Simulation summary

In substituting for Mn in MnZrO3 (R3c) (1 in 8) was studied in DFT-r2SCAN, where its total spin moment ms of the cell equals 4 Bohr magnetons and its largest single-site spin moment (m_max) equals 4.480 Bohr magnetons.
A neutral Zn vacancy in ZnO (Imm2) (under -4.5% of biaxial strain in the (110) plane, 32-atom cell) was studied in DFT-PBEsol (remark: doubtful: the moment doesn't fit the electron count, so bands are partly filled on this k-mesh), where its total spin moment ms of the cell equals 0.863 Bohr magnetons and its largest single-site spin moment (m_max) equals 0.123 Bohr magnetons.
Within DFT (LDA), P substituting for S (site 1 of 6) in Cd5HgS6 (P3m1) (1 in 18) (remark: doubtful) is found to have a total spin moment ms of the cell of 0.000 Bohr magnetons and a largest single-site spin moment (m_max) of 0.000 Bohr magnetons.
The point defect P_{Se} (site 4 of 4) in InGa3Se4 (indium gallium selenide) (P3m1) (1 out of 16) was studied in r2SCAN+D3(BJ) (remark: doubtful: the moment doesn't fit the electron count, so bands are partly filled on this k-mesh), where its total spin moment ms of the cell equals 0.556 Bohr magnetons and its largest single-site spin moment (m_max) equals 0.071 Bohr magnetons.
Within DFT-r2SCAN, the point defect Sb_{Ti} (site 2 of 2) in titanium orthosilicate (TiSiO4) (P2) (1 out of 6) is found to have a total spin moment ms of the cell of 1 Bohr magnetons and a largest single-site spin moment (m_max) of 0.162 Bohr magnetons.
The point defect Cu_{Zn} (site 1 of 2) in MgCdZnO3 (magnesium cadmium zinc oxide) (P3m1) (Cu doping level: 25%) was studied in HSEsol (remark: doubtful), where its total spin moment ms of the cell equals 1.006 Bohr magnetons and its largest single-site spin moment (m_max) equals 0.784 Bohr magnetons.
Within DFT-PBEsol, the point defect Cd_{Al} (site 1 of 7) in InAl7N8 (indium aluminum nitride) (P3m1) (Cd doping level: 3.57%) (remark: doubtful: the moment doesn't fit the electron count, so bands are partly filled on this k-mesh) is found to have a total spin moment ms of the cell of 0.597 Bohr magnetons and a largest single-site spin moment (m_max) of 0.147 Bohr magnetons.
The point defect V_{F}⁰ (site 4 of 4) in Mg3CdF8 (magnesium cadmium fluoride) (P2/m) (24 atoms/cell) was studied in PBE+D3(BJ) (remark: doubtful), where its total spin moment ms of the cell equals 0.000 Bohr magnetons and its largest single-site spin moment (m_max) equals 0.000 Bohr magnetons.
Within DFT-PBEsol, the point defect V_{O}⁰ (site 1 of 2) in orthorhombic perovskite barium titanate (-2.4% biaxial strain in the (001) plane, 30-atom supercell) (remark: doubtful: the moment doesn't fit the electron count, so bands are partly filled on this k-mesh) is found to have a total spin moment ms of the cell of 1.164 Bohr magnetons and a largest single-site spin moment (m_max) of 0.091 Bohr magnetons.
The point defect N_{O} (next to 1 Mg and 3 Zn) in MgZnO2 (magnesium zinc oxide) (P3m1) (8.33% N-doped, under +2.4% (0001) epitaxial strain) was studied in DFT-PBE, where its total spin moment ms of the cell equals 1 Bohr magnetons and its largest single-site spin moment (m_max) equals 0.423 Bohr magnetons.
Within HSEsol, a neutral Ge vacancy (site 6 of 9) in Ge3Si (Cm) (36-atom cell) (remark: doubtful) is found to have a total spin moment ms of the cell of 0.000 Bohr magnetons.
Within DFT (LDA), the point defect Zn_{Al} in GaAlO3 (gallium aluminum oxide) (R-3) (Zn doping level: 25%) is found to have a total spin moment ms of the cell of 1 Bohr magnetons and a largest single-site spin moment (m_max) of 0.144 Bohr magnetons.
The point defect In_{Zn} (site 1 of 2) in CdZn2Te3 (cadmium zinc telluride) (P3m1) (1 out of 8) was studied in DFT-PBE (remark: doubtful: the moment doesn't fit the electron count, so bands are partly filled on this k-mesh), where its total spin moment ms of the cell equals 0.556 Bohr magnetons and its largest single-site spin moment (m_max) equals 0.104 Bohr magnetons.
The point defect V_{P}⁰ (site 3 of 3) in NaGe3P3 (Pmc2_1) (28 atoms/cell) was studied in DFT-r2SCAN, where its total spin moment ms of the cell equals 1 Bohr magnetons.
Within MS2, the point defect P_{S} (next to 1 Mg and 3 Zn) in Mg2CdZnS4 (magnesium cadmium zinc sulfide) (R3m) (1 out of 16) (remark: doubtful) is found to have a total spin moment ms of the cell of 1 Bohr magnetons and a largest single-site spin moment (m_max) of 0.292 Bohr magnetons.
The point defect C_{N} (site 3 of 5) in Al2GaB2N5 (R3m) (C doping level: 20%) was studied in vdW-DF-cx (remark: doubtful), where its total spin moment ms of the cell equals 0.210 Bohr magnetons and its largest single-site spin moment (m_max) equals 0.163 Bohr magnetons.
Within rev-vdW-DF2, a neutral B vacancy in GaBS2 (P-6m2) (32-atom cell) is found to have a total spin moment ms of the cell of 1.001 Bohr magnetons and a largest single-site spin moment (m_max) of 0.217 Bohr magnetons.
Al substituting for C in K2CaC2O6 (R-3m) (12.5% Al) was studied in rSCAN (remark: doubtful: the moment doesn't fit the electron count, so bands are partly filled on this k-mesh), where its total spin moment ms of the cell equals 0.877 Bohr magnetons and its largest single-site spin moment (m_max) equals 0.148 Bohr magnetons.
Within DFT-PBEsol, the point defect F_{O} (site 6 of 6) in La3YO6 (lanthanum yttrium oxide) (Pm) (F doping level: 8.33%) (remark: doubtful) is found to have a total spin moment ms of the cell of 0.499 Bohr magnetons and a largest single-site spin moment (m_max) of 0.041 Bohr magnetons.
The point defect P_{S} (site 1 of 3) in AgLa3SiS7 (P6_3) (P doping level: 7.14%) was studied in DFT-r2SCAN, where its total spin moment ms of the cell equals 1 Bohr magnetons and its largest single-site spin moment (m_max) equals 0.264 Bohr magnetons.
Pb substituting for Ga in zinc-blende GaP (F-43m) (1 in 16) was studied in vdW-DF, where its total spin moment ms of the cell equals 0.925 Bohr magnetons and its largest single-site spin moment (m_max) equals 0.136 Bohr magnetons.
Within DFT-r2SCAN, N substituting for O in TiO2 (P6222) (16.7% N) is found to have a total spin moment ms of the cell of 1 Bohr magnetons and a largest single-site spin moment (m_max) of 0.615 Bohr magnetons.
The point defect F_{i}⁰ in cubic aluminum fluoride (32 atoms/cell) was studied in DFT-r2SCAN (remark: doubtful), where its total spin moment ms of the cell equals 1 Bohr magnetons.
Within DFT-PBEsol, the point defect V_{Al}⁰ (site 3 of 4) in InAl2N3 (indium aluminum nitride) (P3m1) (48 atoms/cell) (remark: doubtful: the moment doesn't fit the electron count, so bands are partly filled on this k-mesh) is found to have a total spin moment ms of the cell of 1.995 Bohr magnetons and a largest single-site spin moment (m_max) of 0.395 Bohr magnetons.
The point defect Si_{Sb} in Ga4P2AsSb (P3m1) (1 out of 4) was studied in PBE+D3 (remark: doubtful), where its total spin moment ms of the cell equals 0.429 Bohr magnetons and its largest single-site spin moment (m_max) equals 0.080 Bohr magnetons.
Within LAK, the point defect Al_{S}⁰ in Al4Se3S (Cm) (32 atoms/cell) is found to have a total spin moment ms of the cell of 1 Bohr magnetons and a largest single-site spin moment (m_max) of 0.084 Bohr magnetons.
Within rSCAN, the point defect V_{Si}⁰ (site 1 of 3) in silica (SiO2) (C2) (24 atoms/cell) is found to have a total spin moment ms of the cell of 2 Bohr magnetons and a largest single-site spin moment (m_max) of 0.705 Bohr magnetons.
Within DFT-r2SCAN, a neutral Zr vacancy (6-fold site) in Zr3Sn3N8 (R-3m) (28-atom cell) is found to have a total spin moment ms of the cell of 4.001 Bohr magnetons and a largest single-site spin moment (m_max) of 0.401 Bohr magnetons.
The point defect Ti_{V}⁰ in TiVO3 (titanium vanadium oxide) (R3c) (40 atoms/cell) was studied in DFT-PBEsol (remark: not the ground state; doubtful: the moment doesn't fit the electron count, so bands are partly filled on this k-mesh), where its total spin moment ms of the cell equals 9.713 Bohr magnetons and its largest single-site spin moment (m_max) equals 1.107 Bohr magnetons.
A neutral S-on-Sb antisite in Bi2Sb2STe5 (P-1) (30-atom cell) was studied in DFT (LDA) (remark: doubtful: the moment doesn't fit the electron count, so bands are partly filled on this k-mesh), where its total spin moment ms of the cell equals 0.714 Bohr magnetons and its largest single-site spin moment (m_max) equals 0.267 Bohr magnetons.
The point defect Ge_{Ga} (site 1 of 2) in Ga2InP3 (gallium indium phosphide) (P3m1) (1 out of 8) was studied in DFT-PBEsol (remark: doubtful), where its total spin moment ms of the cell equals 0.033 Bohr magnetons and its largest single-site spin moment (m_max) equals 0.007 Bohr magnetons.
The point defect P_{S} (site 1 of 2) in lithium hydrosulfide (LiHS) (Pmc2_1) (1 out of 8) was studied in DFT-PBEsol, where its total spin moment ms of the cell equals 1 Bohr magnetons and its largest single-site spin moment (m_max) equals 0.283 Bohr magnetons.